DFT results

gas-phase dissociation Ta(NtBu)(NEtMe) → Ta(NtBu) + NEtMe by ωB97M-V//ωB97X-D3(BJ) (remark: not checked against measurements) => D_0 3.66 eV
gas-phase dissociation ZnH(OiPr) → Zn(OiPr) + H by PBE0-D3(BJ)//ωB97X-D3(BJ) (remark: not checked against measurements) => D_0 3.29 eV
loss of H₂O from AlCl₃(OH₂) to give AlCl₃ in the gas phase by CCSD(T)//ωB97X-D3(BJ) (remark: not checked against measurements) => D_0 1.11 eV
loss of one S atom from S(OH) to give OH in the gas phase by CCSD(T)//ωB97X-D3(BJ) (remark: not checked against measurements) => D_0 3.20 eV
the gas-phase dissociation CoCl(tmeda) → CoCl + tmeda, tmeda: tetramethylethylenediamine by B2GP-PLYP-D3(BJ)//ωB97X-D3(BJ) (remark: not checked against measurements; the double hybrid and the other functionals disagree; spin-contaminated; an electronic state is unsure) => D_0 3.01 eV
(LiCl)2(g) → 2 LiCl(g) by ωB97M-V//ωB97X-D3(BJ) (remark: not checked against measurements) => D_0 2.14 eV
gas-phase bond fission of TiOF yielding TiO + F by r2SCAN-D4//ωB97X-D3(BJ) (remark: not checked against measurements; an electronic state is unsure) => D_0 5.84 eV
the gas-phase dissociation C2F → CF + C, parent molecule: fluoroethynyl radical by r2SCAN-D4//ωB97X-D3(BJ) (remark: not checked against measurements) => D_0 5.43 eV
loss of NH₂ from La(NH₂)₂ to give La(NH₂) in the gas phase by B2GP-PLYP-D3(BJ)//ωB97X-D3(BJ) (remark: not checked against measurements) => D_0 3.82 eV
gas-phase dissociation W(O)Me2 → W(O)Me + CH3 by r2SCAN-D4//ωB97X-D3(BJ) (remark: not checked against measurements; a ground state's spin is unsure) => D_0 3.15 eV
the gas-phase dissociation W(CO)2(PH3) → W(CO)2 + PH3 by ωB97M-V//ωB97X-D3(BJ) (remark: not checked against measurements) => D_0 1.85 eV
gas-phase dissociation Si(OMe)2(OEt) → Si(OMe)2 + OEt by B2GP-PLYP-D3(BJ)//ωB97X-D3(BJ) (remark: not checked against measurements; a structure keeps a stray imaginary mode) => D_0 2.84 eV
loss of OH from SiCl(OH)₂ to give SiCl(OH) in the gas phase by PBE0-D3(BJ)//ωB97X-D3(BJ) (remark: not checked against measurements) => D_0 3.47 eV
the gas-phase dissociation MoCl2(CO)3 → MoCl2(CO)2 + CO by ωB97M-V//ωB97X-D3(BJ) (remark: not checked against measurements; a ground state's spin is unsure) => D_0 0.77 eV
gas-phase dissociation acac → CH3CCHC(O)CH3 + O, parent molecule: the neutral radical of the acetylacetonato ligand by r2SCAN-D4//ωB97X-D3(BJ) (remark: not checked against measurements) => D_0 5.47 eV
gas-phase dissociation SiMe3(vinyl) → SiMe3 + C2H3 by B2GP-PLYP-D3(BJ)//ωB97X-D3(BJ) (remark: not checked against measurements) => D_0 4.26 eV
the gas-phase dissociation PhNO2 → Ph + NO2, parent molecule: nitrobenzene by B2GP-PLYP-D3(BJ)//ωB97X-D3(BJ) (remark: not checked against measurements) => D_0 3.07 eV
loss of one Ta atom from Ta(SH) to give SH in the gas phase by PBE0-D3(BJ)//ωB97X-D3(BJ) (remark: not checked against measurements; a ground state's spin is unsure; an atom's spin-orbit lowering may be too small) => D_0 3.42 eV
gas-phase dissociation AlCl2(dmp) → AlCl(dmp) + Cl, dmp: 3-dimethylaminopropyl by PBE0-D3(BJ)//ωB97X-D3(BJ) (remark: not checked against measurements) => D_0 5.30 eV
gas-phase bond fission of HfCl₃(NH₃) yielding HfCl₂(NH₃) + Cl by B2GP-PLYP-D3(BJ)//ωB97X-D3(BJ) (remark: not checked against measurements) => D_0 5.40 eV
gas-phase bond fission of GaCl₂(OH₂) yielding GaCl(OH₂) + Cl by PBE0-D3(BJ)//ωB97X-D3(BJ) (remark: not checked against measurements) => D_0 2.38 eV
loss of PH₃ from HfF₄(PH₃) to give HfF₄ in the gas phase by PBE0-D3(BJ)//ωB97X-D3(BJ) (remark: not checked against measurements) => D_0 0.41 eV
the gas-phase dissociation Ru(CO)4(N2) → Ru(CO)4 + N2 by B2GP-PLYP-D3(BJ)//ωB97X-D3(BJ) (remark: not checked against measurements) => D_0 0.36 eV
the gas-phase dissociation AlH(OMe)2 → Al(OMe)2 + H by PBE0-D3(BJ)//ωB97X-D3(BJ) (remark: not checked against measurements) => D_0 3.45 eV
loss of one In atom from In(OH) to give OH in the gas phase by r2SCAN-D4//ωB97X-D3(BJ) (remark: not checked against measurements) => D_0 3.96 eV
gas-phase bond fission of CoF(CO)₃ yielding Co(CO)₃ + F by B2GP-PLYP-D3(BJ)//ωB97X-D3(BJ) (remark: not checked against measurements; a ground state's spin is unsure; spin-contaminated) => D_0 4.22 eV
the gas-phase dissociation BMeF2 → BMeF + F by r2SCAN-D4//ωB97X-D3(BJ) (remark: not checked against measurements) => D_0 7.23 eV
gas-phase dissociation SiMe(NHMe) → SiMe + NHMe by CCSD(T)//ωB97X-D3(BJ) (remark: not checked against measurements) => D_0 4.32 eV
gas-phase dissociation dmae → CH2NMe2 + HCHO, parent molecule: 2-dimethylaminoethoxyl radical by B2GP-PLYP-D3(BJ)//ωB97X-D3(BJ) (remark: not checked against measurements) => D_0 0.03 eV
gas-phase dissociation AlMe2(dmp) → AlMe(dmp) + CH3, dmp: 3-dimethylaminopropyl by r2SCAN-D4//ωB97X-D3(BJ) (remark: not checked against measurements) => D_0 3.36 eV
gas-phase dissociation Ru(EtCp)Et(CO) → RuEt(CO) + EtCp by PBE0-D3(BJ)//ωB97X-D3(BJ) (remark: not checked against measurements) => D_0 4.00 eV
gas-phase dissociation PH(OMe) → PH + OCH3 by PBE0-D3(BJ)//ωB97X-D3(BJ) (remark: not checked against measurements) => D_0 3.20 eV